{"formula": "amorphous Al2O3 with 7.2 F per nm²", "case": "ligand transfer F* + GeCl4 → Cl* + GeFCl3, which hands Cl to a top Al atom (originally bonded to 2 O and 2 F), 1.11 nm² cell", "xc": "transition-state theory on HSE06-D3(BJ)//r2SCAN+rVV10", "remark": "r2SCAN+rVV10 missed its lab check on barriers; a lower path may exist; one patch of a glass that a learned potential made; the surface is metastable, as it has a lower form", "log10 of the rate of passing over the activation barrier in s⁻¹ per available site, gas reactant at 1 Torr, 150 °C": -2.5, "log10 of the rate of passing over the activation barrier in s⁻¹ per available site, gas reactant at 1 Torr, 250 °C": -1.9, "log10 of the rate of passing over the activation barrier in s⁻¹ per available site, gas reactant at 1 Torr, 350 °C": -1.5, "log10 of the rate coefficient in s⁻¹ for crossing the activation barrier from the adsorbed state, 150 °C": 0.8, "log10 of the rate coefficient in s⁻¹ for crossing the activation barrier from the adsorbed state, 250 °C": 2.9, "log10 of the rate coefficient in s⁻¹ for crossing the activation barrier from the adsorbed state, 350 °C": 4.3}
{"formula": "wurtzite aluminium nitride", "case": "germanium–gallium defect pair (GeAl–GaAl), charge +1, atom: Ga with 4 N at 1.93 to 1.98 Å, part of the defect", "xc": "r2SCAN", "ground-state partial charge on gallium from Bader analysis [e]": 1.61}
{"formula": "aqueous-phase peroxyacetic acid oxidation of the Si-H bond in a SiH(GeH3)(OH)-H cluster representing SiGe", "case": "3 further explicit waters, etchant at 1 mol/L, multistep oxidation", "xc": "ωB97M-V/C-PCM//B3LYP-D4", "remark": "this method missed its lab check", "ΔG‡(25 °C, largest rise from reactants or any earlier minimum) [kJ mol⁻¹]": 108.9, "log10 of the per-bond transition state theory rate in s⁻¹ at 25 °C in 1 M etchant": -6.3}
{"formula": "tetragonal hafnium(IV) silicate", "sg": "I4_1/amd", "case": "vacancy–titanium defect pair (VO–TiHf), charge +1, spin 1/2, about Cs symmetry, nucleus: O with 1 Si at 1.62 Å, 1 Hf at 2.09 Å and 1 Ti at 2.16 Å, 2.16 Å from the atom with the most spin, mean of 2 alike", "xc": "r2SCAN on HSE06 geometries", "remark": "in a test radical the isotropic part was over 25% off the all-electron value", "¹⁷O A_iso [MHz]": 0.09, "anisotropic ¹⁷O hyperfine coupling constant b (A∥ = a + 2b) [MHz]": -1.67}